First-principles data

| formula | symmetry | system | functional | remark | result |
|---|---|---|---|---|---|
| Si3N4 | P63/m | β-Si3N4-type structure, in tension along [2-1-10], other stresses relaxed | r2SCAN | - | volumetric strain at a tensile strain of 23.8% 12.7 %; volumetric strain at a tensile strain of 25% 13.6 % |
| cubic Cu | Fm-3m | N_{i} migration, p(NH3) = p(H2) = 1 bar, assuming a dilute solution and no compound formation | r2SCAN + harmonic transition-state theory | this method missed its lab check on diffusivities | log₁₀ of the permeability Φ (atoms m⁻¹ s⁻¹) at 100 °C -25.8; log₁₀ of the permeability Φ (atoms m⁻¹ s⁻¹) at 400 °C -3.3; log₁₀ of the permeability Φ (atoms m⁻¹ s⁻¹) at 800 °C 7.4 |
| gaseous Mo(OiPr)4 | - | - | PBE0-D3(BJ) | a ground state's spin is unsure | energy of the singlet state above the triplet state 16.5 kJ/mol |
| bare α-Al2O3(0001) | - | C atom (bonded to 3 H and C) of intact adsorbed acetic acid, coverage 0.73 per nm² | r2SCAN ΔSCF on r2SCAN+rVV10 geometries | not checked against measurements; at best metastable, as a reacted form is lower | C 1s core-level shift (CLS) from the line of C with bonds to 3 H and to C in gas-phase AcOH -0.36 eV; initial-state C 1s binding energy shift with respect to C bound to 3 H and another C in gaseous AcOH 0.70 eV; core-hole screening contribution to the C 1s binding energy shift with respect to C bound to 3 H and another C in gaseous AcOH -1.06 eV |
| low-density amorphous structure of InGaZnO4 at 5.53 grams per cubic centimetre | - | Zn atom (bonded to 4 O; 3.77 Å from the defect) at interstitial H (charge -1; as a hydroxyl; nearest metals Zn at 2.3 Å, In at 2.5 Å, In at 2.6 Å, In at 3.0 Å and Ga at 3.5 Å) | r2SCAN | such values missed their lab check; a learned potential made the glass; metals trap two of the electrons, and in HSE06 such forms are almost never as stable as charge +1; includes a lasting rearrangement of the glass | ⁶⁷Zn quadrupolar coupling constant C_Q 42.4 MHz; asymmetry parameter η of the electric field gradient tensor 0.29 |
| H-terminated Si(111) (one H per surface Si atom) | - | etch step (*Si)GeHCl2 + HCl(g) → *SiH + GeHCl3(g) (HCl breaking the last Ge-Si back bond), periodic slab with a lateral area of 1.15 nm² | r2SCAN+rVV10 | this method missed its lab check on barriers | activation energy from the adsorbed state 1.95 eV; barrier height relative to the separated reactants 1.70 eV; energy barrier for the back reaction from the adsorbed product complex 2.01 eV |
| Al-terminated RhAl(111) surface, CsCl structure type, atomically flat and clean | - | 1×1 surface unit cell | r2SCAN | - | surface interlayer relaxation Δd12/d0 (negative for contraction) -0.1 % |
| bare Mo(110) | - | reaction phenol → C6H5O* + H* (by C-H scission), 1.12 nm² cell, gas at 10 Pa | transition-state theory on r2SCAN+rVV10 | this method missed its lab check on sticking probabilities; with estimated vibrations | log10 of the forward prefactor in s⁻¹ at 250 °C, with the adsorbed state as the initial state 12.9; log10 of the first-order rate constant for reaction of the adsorbed species, in s⁻¹, at 250 °C 5.1 |
| Heusler MgNi2In | Fm-3m | r2SCAN structure | PBEsol + Boltzmann transport with a constant relaxation time | the same calculation in r2SCAN missed its lab check on Hall coefficients for a constant mean free path; the mean Hall coefficient's sign depends on the scattering that is assumed | normal Hall coefficient at 295 K (low field, negative for n-type conduction) -0.135 ×10⁻¹⁰ m³/C |
| neutral N atom interacting with a neutral Br atom in vacuum | - | lowest electronic state found, relative to the separated-atom limit | scalar-relativistic Hartree-Fock | not checked against measurements | energy relative to the separated atoms at R = 0.4 Å 994.8 eV; energy relative to the separated atoms at R = 0.45 Å 716.7 eV; energy relative to the separated atoms at R = 0.5 Å 529.5 eV; energy relative to the separated atoms at R = 0.6 Å 309.1 eV; energy relative to the separated atoms at R = 0.7 Å 190.7 eV; energy relative to the separated atoms at R = 0.8 Å 117.2 eV |
| a-InGaZnO (In:Ga:Zn = 2:3:1) | - | Ga atom (bonded to 5 O; 3.15 Å from the defect) at interstitial H (charge -1; as H on metal; nearest metals In at 1.8 Å, Ga at 1.8 Å, Zn at 2.8 Å, Ga at 3.0 Å and In at 3.1 Å) | HSE06 on r2SCAN geometries | such values missed their lab check; a learned potential made the glass; usually not the lowest form at this charge; the sign means little, as η is near 1 | ⁷¹Ga C_Q -14.8 MHz |
| cubic C | Fd-3m | Zn interstitial defect, neutral point defects, number density 1·10²⁰ cm⁻³ | PBEsol (partly with r2SCAN force constants) + T-matrix and Boltzmann transport | the same calculation in r2SCAN missed its lab check; from a small supercell, whose images affect the defect strongly | lattice thermal conductivity at 300 K with a boundary scattering length of 20 nm 57.7 W m-1 K-1; lattice thermal conductivity at 300 K with a boundary scattering length of 100 nm 134 W m-1 K-1; lattice thermal conductivity at 300 K with a boundary scattering length of 1000 nm 223 W m-1 K-1 |